First-principles data

At the r2SCAN+SOC level, intermetallic Ba<sub>2</sub>Au<sub>3</sub>Zn<sub>4</sub>Sn (C222) shows a D(E) averaged from about 0.4 eV below to about 0.4 eV above E<sub>F</sub> of 0.458 states/eV per atom.
According to DFT-PBEsol, Na<sub>i</sub><sup>0</sup> in elpasolite Rb<sub>2</sub>NaVF<sub>6</sub> (30 atoms per supercell) has a D(E) averaged from about 0.4 eV below to about 0.4 eV above E<sub>F</sub> of 0.391 states/eV per atom, a spin polarization near E<sub>F</sub> of 100 %, a net μ<sub>spin</sub> per cell of 7 μB and a largest atomic spin magnetic moment of 1.935 μB.
At the r2SCAN+rVV10 level, intermetallic RuNiCu (P3m1) shows a D(E) averaged from about 0.4 eV below to about 0.4 eV above E<sub>F</sub> of 1.122 states/eV per atom.
According to DFT-r2SCAN, intermetallic Fe<sub>3</sub>CoPt<sub>4</sub>Ni<sub>6</sub> (Pm) has a net spin moment of 1.2 μB/atom.
At the DFT-HSE06 level, the (110) intermetallic Mg<sub>5</sub>Pd<sub>4</sub>Sn surface (P4/mmm) (film 8.8 angstroms in thickness) (remark: doubtful: it includes the strain energy of another functional's geometry) shows a surface energy γ of 1.0 J m-2.
At the DFT-r2SCAN level, a (010)-oriented surface of Sc<sub>5</sub>ZrN<sub>6</sub> (scandium zirconium nitride) (C2/m) (film 14.3 angstroms in thickness) shows a D(E) averaged from about 0.2 eV below to about 0.2 eV above E<sub>F</sub> of 0.162 states/eV per atom.
At the r2SCAN+SOC level, a (100)-oriented surface of BaPdGe<sub>3</sub> (barium palladium germanide) (I4mm) (film 9.1 angstroms in thickness) (remark: doubtful) shows a D(E) averaged from about 0.2 eV below to about 0.2 eV above E<sub>F</sub> of 0.382 states/eV per atom.
According to DFT-HSE06, a (11-20)-oriented surface of Ba<sub>2</sub>PdGe (barium palladium germanide) (R3m) (film 4.5 angstroms in thickness) has a WF of 2.7 eV.
According to DFT-r2SCAN, Cl<sub>O</sub> in Ba<sub>2</sub>LaRhO<sub>6</sub> (barium lanthanum rhodium oxide) (Fm-3m) (on 1 of 18 sublattice sites) (remark: doubtful: two programs disagree under PBEsol) has a D(E) averaged from about 0.4 eV below to about 0.4 eV above E<sub>F</sub> of 0.275 states/eV per atom, a spin polarization near E<sub>F</sub> of -83.55 % and a net μ<sub>spin</sub> per cell of 5 μB.
According to r2SCAN+SOC, intermetallic Ta<sub>8</sub>Pt (I4/mmm) has a D(E) averaged from about 0.4 eV below to about 0.4 eV above E<sub>F</sub> of 0.817 states/eV per atom.
According to DFT-HSE06, Cd<sub>Sn</sub> in intermetallic Cu<sub>5</sub>Sn (F-43m) (on 1 of 4 sublattice sites) has a substitution energy of 0.1 eV.
According to DFT (LDA), O<sub>N</sub> in cubic antiperovskite Ni<sub>3</sub>ZnN (on 1 of 8 sublattice sites) has a D(E) averaged from about 0.4 eV below to about 0.4 eV above E<sub>F</sub> of 0.739 states/eV per atom.
According to DFT-PBEsol, a neutral Cd vacancy (site 2 of 2) in Mg3Cd3Zn2Se8 (P-4) (32-atom cell, from the pure elements) (remark: doubtful) has a formation energy of 3.5 eV.
At the DFT-r2SCAN level, As<sub>Si</sub> in Sr<sub>3</sub>SiO (Pnma) (on 1 of 8 sublattice sites) (remark: doubtful) shows a net μ<sub>spin</sub> per cell of 0.493 μB and a largest atomic spin magnetic moment of 0.008 μB.
At the rMS-RPBEl level, the (010) surface of SrAuSbSe3 (P21/m) (4.0 Å film) (remark: doubtful) shows a D(E) averaged from about 0.2 eV below to about 0.2 eV above E<sub>F</sub> of 0.195 states/eV per atom.
At the DFT-HSE06 level, a (001)-oriented surface of ZrTaO<sub>4</sub> (zirconium tantalum oxide) (P2<sub>1</sub>/c) (film 7.9 angstroms in thickness) shows a theoretical bandgap of 0.0 eV.
According to DFT-HSE06, B<sub>2</sub>AsP (P-4m2) has a median optical transition energy of 6.984 eV and a mixing energy relative to BP and BAs in the F-43m structure of 16.23 meV/atom.
At the DFT-r2SCAN level, intermetallic LaRuSn<sub>3</sub> (I4mm) shows a D(E) averaged from about 0.2 eV below to about 0.2 eV above E<sub>F</sub> of 0.405 states/eV per atom.
At the PET-OMAD-S (machine-learned potential) level, a (001)-oriented surface of Hf<sub>2</sub>Ta<sub>2</sub>C<sub>3</sub> (hafnium tantalum carbide) (C2/m) (film 5.3 angstroms in thickness) shows a surface energy γ of 2.4 J m-2.
At the DFT-r2SCAN level, Ar<sub>i</sub><sup>0</sup> in Rb<sub>2</sub>ZrBr<sub>6</sub> (rubidium zirconium bromide) (I4/m) (36 atoms per supercell) shows a largest displacement magnitude among host-lattice atoms of 1.237 Å.
At the DFT-PBEsol level, the (001) intermetallic Ag<sub>2</sub>CuIn<sub>4</sub> surface (C2/m) (film 10.8 angstroms in thickness) (remark: doubtful) shows a D(E) averaged from about 0.2 eV below to about 0.2 eV above E<sub>F</sub> of 0.425 states/eV per atom.
At the DFT-PBEsol level, Na substituting for Si (site 2 of 3) in open-framework Si (Si24) (Cmcm) (1 in 36) shows a substitution energy of 2.6 eV.
At the DFT-r2SCAN level, Pd<sub>2</sub>BiTe<sub>3</sub> (palladium bismuth telluride) (P-3m1) shows a D(E) averaged from about 0.4 eV below to about 0.4 eV above E<sub>F</sub> of 0.468 states/eV per atom.
At the DFT-r2SCAN level, Rh2Co4Pt (R3m) shows a D(E) averaged from about 0.2 eV below to about 0.2 eV above E<sub>F</sub> of 0.955 states/eV per atom, a spin polarization near E<sub>F</sub> of -60.90 % and a largest atomic spin magnetic moment of 2.116 μB.